DFT results

[PET-OMat-S+D3(BJ) (machine-learned potential)] tetragonal CsPbI2Br (P4/mmm): energy relative to the Pmmm structure = -8.01 meV/atom